Simulation summary

Calculations on H3O⁺-mediated Si–N bond hydrolysis in Si(CH2SiH3)(OH)2–NHSiH3 (SiCN cluster model) in aqueous solution (extra explicit waters: 3, etchant: 1 M, mechanism: associative, path: alternative to the lowest found) with ωB97M-V/C-PCM//B3LYP-D4 (remark: this method missed its lab check; ωB97M-V's Si-N barriers are far below those from measured etch rates) yield a Δ‡G at 25 °C (greatest increase from the reactants or any preceding local minimum) of 45.3 kJ/mol.

With PBE0-D3(BJ)/SMD//B3LYP-D4, we obtain for the aqueous cleavage of the Si-N bond of SiF2-NH in the ring SiF2NH(SiH2NH)2 (a cluster model of silicon nitride) by water (in pure water, 3 extra waters treated explicitly, associative pathway other than the most favorable one found) (remark: this method missed its lab check; ωB97M-V's Si-N barriers are far below those from measured etch rates) a Δ‡G at 25 °C (greatest increase from the reactants or any preceding local minimum) of 57.2 kJ/mol.

Calculations on silicon–carbon bond cleavage by HF under aqueous conditions for SiC or SiCO modeled as the cluster Si(CH2SiH3)2F-CH2SiH3 (plus 3 explicit H2O, etchant conc. 1 M, proceeding associatively) with ωB97M-V/C-PCM//B3LYP-D4 (remark: this method missed its lab check) yield a Δ‡G at 25 °C (greatest increase from the reactants or any preceding local minimum) of 171.9 kJ/mol and a log10 k (Eyring, per bond, k in s⁻¹, 25 °C, 1 M etchant) of -17.3.

Calculations on the Zr-O bond-breaking step in wet etching of ZrO2 (modeled by the Zr(OH)2F-OZr(OH)3 cluster) by liquid water (hydrolyzed in pure water, 3 more waters included explicitly) with ωB97M-V/C-PCM//B3LYP-D4 (remark: this method missed its lab check; the metal has fewer neighbors than in many solids, so may react far more easily than its film; the metal may hold too few waters; ωB97M-V's barriers on metals are below measured ones; forms with a further bridge, which can be much lower, were left out) yield a Δ‡G at 25 °C (greatest increase from the reactants or any preceding local minimum) of 71.3 kJ/mol and a log10 of the per-bond transition state theory rate in s⁻¹ at 25 °C in pure H2O of 0.3.

Calculations on the wet-etch step in which aqueous F⁻ breaks the Si-N bond of the SiCN cluster model Si(CH3)3-NHSiH3 (with 3 extra water molecules treated explicitly, 1 mol L⁻¹ etchant, direct pathway involving no adduct) with ωB97M-V/C-PCM//B3LYP-D4 (remark: this method missed its lab check; ωB97M-V's Si-N barriers are far below those from measured etch rates) yield a Δ‡G at 25 °C (greatest increase from the reactants or any preceding local minimum) of 112.2 kJ/mol and a log10 k (Eyring, per bond, k in s⁻¹, 25 °C, 1 M etchant) of -6.9.

Calculations on the HF-promoted aqueous hydrolysis of Si(OH)F2-F at the Si-F bond (plus 3 explicit H2O, etchant conc. 1 M, proceeding associatively) with LC-ωPBE-D3(BJ)/SMD//B3LYP-D4 (remark: this method missed its lab check) yield a largest free energy barrier at 25 °C measured from the reactants or any preceding on- or off-pathway minimum of 63.2 kJ/mol and a log10 k (Eyring, per bond, k in s⁻¹, 25 °C, 1 M etchant) of 1.7.

With ωB97M-V/SMD//B3LYP-D4, we obtain for the Ge–H oxidation reaction between the germanium model cluster GeH(GeH3)2-H and H2O2 in water (one-step oxidation pathway at c_etchant = 1 M, model with 3 additional explicit H₂O) (remark: this method missed its lab check; B3LYP-D4 and ωB97M-V disagree, so the saddle may be misplaced; probably too high, as this functional overestimates saddles with a long O-O bond; ωB97M-V's barriers for Ge and SiGe are far above those from measured etch rates) a Δ‡G at 25 °C (greatest increase from the reactants or any preceding local minimum) of 159.6 kJ/mol, a log10 k (Eyring, per bond, k in s⁻¹, 25 °C, 1 M etchant) of -15.2 and a log k_2 (Eyring, per bond, k_2 in M⁻¹ s⁻¹, 25 °C, infinite dilution) of -15.2.

With ωB97M-V/C-PCM//B3LYP-D4, we obtain for aqueous-phase silicon–oxygen bond cleavage by HF with participation of H3O⁺ in hydrogen silsesquioxane modeled as the SiH2(OH)–OSiH3 cluster (1 M pre-complexed etchant, +3 explicit H2O, associative route) (remark: this method missed its lab check) a Δ‡G at 25 °C (greatest increase from the reactants or any preceding local minimum) of 64.8 kJ/mol and a lg(k/s⁻¹) per bond from Eyring theory at 25 °C and c(preassociated etchant) = 1 mol/L of 1.4.

With ωB97M-V/C-PCM//B3LYP-D4, we obtain for the aqueous cleavage of the Ga-O bond of GaF2(H2O)-OGa(OH)2(H2O) (a cluster model of Ga2O3) by HF (3 further explicit waters, etchant at 1 mol/L, a path on which the metal first binds the new group) (remark: this method missed its lab check; the metal has fewer neighbors than in many solids, so may react far more easily than its film; the metal may hold too few waters; ωB97M-V's barriers on metals are below measured ones; forms with a further bridge, which can be much lower, were left out) a Δ‡G at 25 °C (greatest increase from the reactants or any preceding local minimum) of 10.2 kJ/mol and a log10 k (Eyring, per bond, k in s⁻¹, 25 °C, 1 M etchant) of 11.0.

With r²SCAN-D4/SMD//B3LYP-D4, we obtain for the aqueous cleavage of the Si-F bond of SiF3-F by H3PO4 (3 further explicit waters, etchant at 1 mol/L, associative path) (remark: this method missed its lab check) a Δ‡G at 25 °C (greatest increase from the reactants or any preceding local minimum) of 55.3 kJ/mol and a log10 k (Eyring, per bond, k in s⁻¹, 25 °C, 1 M etchant) of 3.1.

With ωB97M-V/SMD//B3LYP-D4, we obtain for the aqueous oxidation of the Si-Si bond of Si(OH)3-SiH3 (a cluster model of silicon) by H2O2 with H3O⁺ (+3 explicit H2O, [preassociated etchant] = 1 M, stepwise oxidation) (remark: this method missed its lab check) a Δ‡G at 25 °C (greatest increase from the reactants or any preceding local minimum) of 93.0 kJ/mol and a lg(k/s⁻¹) per bond from Eyring theory at 25 °C and c(preassociated etchant) = 1 mol/L of -3.5.

With PBE0-D3(BJ)/SMD//B3LYP-D4, we obtain for Hf–O bond cleavage in Hf(OH)3-OHf(OH)3 (a cluster model of HfO2) by H2O2 in aqueous solution with the reagent's O–O bond left intact (1 M etchant, 3 extra explicit solvent waters, competing path to the lowest found, bond from metal to incoming group forms first) (remark: this method missed its lab check; the metal has fewer neighbors than in many solids, so may react far more easily than its film; the metal may hold too few waters; ωB97M-V's barriers on metals are below measured ones; forms with a further bridge, which can be much lower, were left out) a Δ‡G at 25 °C (greatest increase from the reactants or any preceding local minimum) of 56.7 kJ/mol.

With ωB97M-V/SMD//B3LYP-D4, we obtain for Zr–O bond cleavage in Zr(OH)3-OZr(OH)3 (a cluster model of ZrO2) by H3PO4 in aqueous solution (extra explicit waters: 3, etchant: 1 M, path: new group binds to the metal first) (remark: this method missed its lab check; the metal has fewer neighbors than in many solids, so may react far more easily than its film; the metal may hold too few waters; ωB97M-V's barriers on metals are below measured ones; forms with a further bridge, which can be much lower, were left out) a Δ‡G at 25 °C (greatest increase from the reactants or any preceding local minimum) of 75.4 kJ/mol and a log10 k (Eyring, per bond, k in s⁻¹, 25 °C, 1 M etchant) of -0.4.

Calculations on the aqueous oxidation of the Ge-H bond of GeH(GeH3)2-H (a cluster model of germanium) by H2O2 with HCl (one-step oxidation by 1 molar preassociated etchant with 3 added explicit waters) with ωB97M-V/C-PCM//B3LYP-D4 (remark: this method missed its lab check; B3LYP-D4 and ωB97M-V disagree, so the saddle may be misplaced; ωB97M-V's barriers for Ge and SiGe are far above those from measured etch rates) yield a Δ‡G at 25 °C (greatest increase from the reactants or any preceding local minimum) of 133.8 kJ/mol and a lg(k/s⁻¹) per bond from Eyring theory at 25 °C and c(preassociated etchant) = 1 mol/L of -10.7.

With PBE0-D3(BJ)/SMD//B3LYP-D4, we obtain for Ge(SiH3)F2-H + H2O (aqueous Ge-H cleavage, SiGe cluster model) (competing direct path, no adduct formed, not the lowest path found, 3 extra explicit waters, pure water) (remark: this method missed its lab check; ωB97M-V's barriers for Ge and SiGe are far above those from measured etch rates) a Δ‡G at 25 °C (greatest increase from the reactants or any preceding local minimum) of 111.4 kJ/mol.

Calculations on Si–O bond cleavage in Si(OH)3-OSiH3 (SiO2 cluster model) by HF with HCl in aqueous solution (1 M pre-complexed etchant, +3 explicit H2O, associative route) with PBE0-D3(BJ)/SMD//B3LYP-D4 (remark: this method missed its lab check) yield a Δ‡G at 25 °C (greatest increase from the reactants or any preceding local minimum) of 60.2 kJ/mol and a lg(k/s⁻¹) per bond from Eyring theory at 25 °C and c(preassociated etchant) = 1 mol/L of 2.3.